D024 ZrPt3 (P63/mmc), r2SCAN structure; PBEsol + Boltzmann transport with a constant mean free path (remark: the same calculation in r2SCAN missed its lab check; so anisotropic that a polycrystal's value can lie far from the mean); n_H(295 K) from the magnitude of the mean Hall coefficient: 1.25 ×10²² cm⁻³; Hall mobility at 295 K normalized to a 1 nm mean free path: 0.768 cm²/Vs
am-In2O3, O atom (bonded to 3 In at 2.06 to 2.16 Å), pristine, quenched model 4; LAK on r2SCAN geometries (remark: such values missed their lab check; a learned potential made the glass); ¹⁷O C_Q: 4.00 MHz
reaction of H3O⁺(aq) with the In2O3 model cluster In(OH)F(H2O)-OIn(OH)2(H2O) that hydrolyzes the In–O bond, 1 M etchant, +3 explicit H2O, hydrolytic cleavage; r2SCAN-D4/SMD//B3LYP-D4 (remark: this method missed its lab check; the change with temperature is unreliable; the metal has fewer neighbors than in many solids, so may react far more easily than its film; the metal may hold too few waters; ωB97M-V's barriers on metals are below measured ones; forms with a further bridge, which can be much lower, were left out); log₁₀(k_TST/s⁻¹) per bond (80 °C, [etchant] = 1 M): 5.0; log₁₀(k_TST/s⁻¹) per bond (160 °C, [etchant] = 1 M): 6.2
MgO, pair made of a B-on-Mg substitution and interstitial H, minimum-energy configuration at every charge state; DFT (r2SCAN) (remark: not checked against measurements); relaxation volume of the defect with charge +2, electron chemical potential at the VBM: 7.1 Å³; relaxation volume ΔV_rel of the +2 charge state, Fermi energy at the conduction band edge: 26.7 Å³; lowest (most negative or least positive) strain derivative of the formation energy among defect orientations, (001) biaxial tension, charge state +2, Fermi level at the valence band maximum: -126 meV/%; maximum dE_f/dε over defect orientations for biaxial tensile strain in the (001) plane, q = +2, E_F at the VBM: -91 meV/%; strain sensitivity of the defect formation energy under [110] uniaxial tensile stress, signed minimum over orientations (q = +2, Fermi level at VBM): -85 meV/%; max ∂E_form/∂ε for [110] uniaxial stress, tension positive, maximum taken over orientations, charge state q = +2, ε_F = VBM: -2 meV/%
Ge, substitutional Pt impurity, μ_tot(q = 0) = 0 μB, μ_tot(q = -1) = 1 μB; HISS (remark: the spin is unsure; the carrier changes its orbital on the way; from an extrapolated curve; such barriers missed their lab check, and real ones can be far lower); classical barrier to electron trapping by the defect in charge state 0, from configuration-coordinate curves: 0.37 eV
amorphous In-Ga-Zn oxide (In:Ga:Zn = 1:3:6), O atom (of those within 4 Å) whose 1s level changes most at an O vacancy (charge +2); r2SCAN with half a core hole (remark: such values missed their lab check; a learned potential made the glass; some sites aren't minima in HSE06; some sites include a lasting rearrangement of the glass); site-averaged O K-edge XANES onset energy (4 sites with 1 In, 1 Ga, and 2 Zn nearest neighbors, 0.25 Mb cross-section criterion, 1 eV broadening, energy scale aligned with the measured ZnO peak): 532.07 eV; O K-edge NEXAFS centroid position (528 to 548 eV, broadened by 1 eV, energy axis calibrated on the experimental ZnO peak, mean of 17 absorbing sites): 538.88 eV; O K-edge absorption centroid (528–548 eV, 1 eV broadening, calibrated to the measured ZnO peak, minimum over 17 sites): 538.35 eV; O K-edge XANES centroid energy (max. of 17 sites, range 528–548 eV, broadening 1 eV, calibrated to the expt. ZnO peak): 539.35 eV; 1σ scatter in the centre of gravity of the oxygen K-edge absorption among 17 sites: 0.27 eV; O K-edge XAS centroid (528–548 eV, 1 eV broadening, calibrated to the measured ZnO peak), averaged over the 3 sites bonded to 2 Ga and 1 Zn: 539.07 eV
Ge-Te bond oxidation in an aqueous medium with H2O2 as the oxidizing agent (GeTe represented by a GeH2(OH)-TeGeH3 cluster), 3 additional explicit water molecules, 1 M etchant, stepwise oxidation; ωB97M-V/SMD//B3LYP-D4 (remark: this method missed its lab check; in ωB97M-V/SMD it lies below a neighboring minimum, so is no barrier from that side); Gibbs free energy change from the isolated reactants to the second transition state (involving 2 H transfers) at 25 °C: -105.8 kJ/mol
bare W(110), O atom (bonded to Ru) of intact adsorbed RuO4, coverage 0.88 per nm²; r2SCAN on r2SCAN+rVV10 geometries (remark: partly dissociated, with a bond stretched by over 18%; at best metastable, as a reacted form is lower; a charge-transfer final state, so the main line may lie higher); O Bader charge (core-hole state, incl. hole charge): -0.52 e; ΔN_Bader of the adsorbate (core-hole state minus ground state, overestimates charge transfer): 0.97
gas-phase reaction Sn(iPr)Cl3 → SnCl3 + iPr; a collision-limit estimate on PBE0-D3(BJ) (remark: not checked against measurements); upper-limit estimate of log10(k_∞ / s⁻¹) at T = 200 °C: -7.5; upper-limit estimate of log10(k_∞ / s⁻¹) at T = 300 °C: -2.7; upper-limit estimate of log10(k_∞ / s⁻¹) at T = 400 °C: 0.7
alpha-Al2O3 (R-3c), Zn on Al's site next to a vacancy of O, charge +1, atom: O with 3 Al at 1.80 to 1.97 Å and 1 Zn at 2.10 Å, 2.1 Å from the defect; DFT (r2SCAN); ground-state partial charge on oxygen from Bader analysis: -1.61 e; shift in the QTAIM atomic charge of O from its value in the defect-free crystal: 0.07 e
MgCl2(10-14), reaction Mg* + 2 Cl* + pyridine(g) → Mg vacancy + MgCl2(py)(g) (py = pyridine) at a top Mg atom (originally bonded to 5 Cl), 1.56 nm² cell; ωB97M-V//r2SCAN+rVV10 (remark: not checked against measurements); overall energy of reaction per atom etched: 1.90 eV
underdense amorphous InGaZnO4 of density 4.75 g/cm³, In atom (bonded to 4 O; to 5 O without the defect; 2.53 Å from the defect) at an O vacancy holding one H (charge +1; as H on metal; the missing O was bonded to 1 In, 1 Ga and 2 Zn; nearest metals Zn at 1.7 Å, Zn at 1.9 Å, Ga at 2.2 Å, In at 2.5 Å and Zn at 3.1 Å); DFT (r2SCAN) (remark: not checked against measurements; a learned potential made the glass; without the cell's charged background, about 0.2 eV higher per unit of positive charge; with the core hole its sign may differ); initial-state In 1s core-level binding energy shift relative to the In average in the defect-free film: 0.28 eV; In 1s BE shift (initial state only, same atom, defective minus pristine): 0.16 eV
bare Ru(0001), C atom (bonded to H and 2 C; one of 2 alike) of intact adsorbed MgCp2, coverage 0.99 per nm²; r2SCAN on r2SCAN+rVV10 geometries (remark: partly dissociated, with a bond stretched by over 18%); initial-state Bader charge of C (no core hole): -0.12 e; C Bader charge (core-hole state, incl. hole charge): -1.26 e; ΔN_Bader of the adsorbate (core-hole state minus ground state, overestimates charge transfer): 0.78
polar orthorhombic (Pca21) ZrO2 with Gd on 12.5% of the cation sites, Ti on 6.25% of the cation sites and compensating vacancies on 3.12% of the O sites, stress-free, one quasi-random Zr26Gd4Ti2O62 cell, single domain, axis 1 the long one and 3 along the polarization as counted from fluorite; hybrid DFT (HSE06) (remark: not checked against measurements; the polar phase is strongly distorted); piezoelectric coefficient e33: -0.54 C/m2; piezoelectric coefficient e31: -0.77 C/m2; piezoelectric coefficient e32: -0.55 C/m2; piezoelectric coefficient e15: 0.03 C/m2; piezoelectric coefficient e24: 0.70 C/m2
4H-SiC, interstitial Ni, 4H polytype, charge +1, spin 1/2, about Cs symmetry, nucleus: Ni with 4 C at 1.90 to 2.07 Å and 6 Si at 2.22 to 2.37 Å, part of the defect and with the most spin; DD-PBE0 on HSE06 geometries; Voronoi spin population of the atom: 0.518 electrons
bare Ir(111) slab, N atom (in C6H14NSi; bonded to 2 C and Si) of reacted SiH3(NiPr2) (split into C6H14NSi (on Ir) and 3 × H (on Ir)), surface concentration Γ = 0.98 nm⁻²; r2SCAN+rVV10 (remark: other products may be lower); d(N–C): 1.48 angstrom; d(N–Si): 1.68 angstrom; height h above the top non-H atom of the adsorbate-free slab: 3.4 angstrom
cubic RuTi (No. 221), vacancy-mediated Ru self-diffusion, self-diffusion, μ limits set by elemental reference phases or by vacancy formation energy reaching zero, no competing compounds included; PBEsol on r2SCAN geometries (remark: the same calculation in r2SCAN missed its lab check; an upper bound; diffusion in real samples may be far faster); diffusion activation energy at the equilibrium vacancy concentration under Ru-rich conditions: 6.94 eV; diffusion activation energy at the equilibrium vacancy concentration under Ti-rich conditions: 5.43 eV
Ru-doped Cu(110) (one substitutional dopant, site 1.2 Å below the surface); BEEF-vdW on rescaled rev-vdW-DF2 geometries (remark: the same calculation in rev-vdW-DF2 missed its lab check on pure metals); substitutional energy of Ru at the Cu site (μ_Ru and μ_Cu from the pure solids): 1.03 eV; impurity segregation energy, E(this site) − E(same site type 3.7 Å deep): 0.17 eV
gas-phase reaction YCp2(OtBu) → YCp2 + OtBu; ωB97M-V//PBE0-D3(BJ) (remark: not checked against measurements); bond dissociation enthalpy, ΔH_298: 494.9 kJ/mol; Gibbs free energy of reaction at 298 K and 1 bar: 443 kJ/mol; Gibbs free energy of reaction at 500 K and 1 bar: 404 kJ/mol; Gibbs free energy of reaction at 700 K and 1 bar: 366 kJ/mol
gaseous InCl(NEt2), name: chloro(diethylamido)indium; PBE0-D3(BJ)//ωB97X-D3(BJ) (remark: not checked against measurements; the ion is at best metastable); adiabatic ionization potential: 6.93 eV
clean RuAl(110), N atom (bonded to 2 H and C, and to Ru of the surface) of intact adsorbed tBuNH2, surface concentration Γ = 1.00 nm⁻²; RPBE ΔSCF on r2SCAN+rVV10 geometries (remark: its lab check passed, but had no case like this); N 1s XPS peak position on a Fermi-referenced binding-energy scale calibrated with one measured line: 399.76 eV
AlCl adsorbed on Rh(111), lateral cell area: 1.01 nm²; r2SCAN+rVV10//rev-vdW-DF2 (remark: not checked against measurements; the slab's lower magnetic state isn't used); mean adsorption energy (per adsorbate, negative for favorable adsorption) at a surface density of 1.0 nm⁻²: -3.87 eV; mean adsorption energy (per adsorbate, negative for favorable adsorption) at a surface density of 7.9 nm⁻²: -4.22 eV; mean adsorption energy (per adsorbate, negative for favorable adsorption) at a surface density of 8.9 nm⁻²: -4.06 eV; mean adsorption energy (per adsorbate, negative for favorable adsorption) at a surface density of 9.9 nm⁻²: -3.90 eV
the gas-phase reaction NbCl5 → NbCl4 + Cl; a collision-limit estimate on ωB97M(2)//PBE0-D3(BJ) (remark: not checked against measurements); upper-limit estimate of log10(k_∞ / s⁻¹) at T = 200 °C: -13.5; upper-limit estimate of log10(k_∞ / s⁻¹) at T = 300 °C: -8.1; upper-limit estimate of log10(k_∞ / s⁻¹) at T = 400 °C: -4.3
α-cristobalite SiO2(101) with 4.9 F per nm², ligand transfer F* + NbCl5 → Cl* + NbFCl4, which hands Cl to a top Si atom (originally bonded to 3 O and 1 F), 1.63 nm² cell; ωB97M-V//r2SCAN+rVV10 (remark: not checked against measurements); E_ads before reaction (negative = bound): -0.50 eV; overall reaction energy, separated reactants to separated products: 0.22 eV; ΔE_rxn (separated reactants → adsorbed products, before desorption): -0.24 eV; energy of the desorbed gaseous product relative to its adsorbed state: 0.46 eV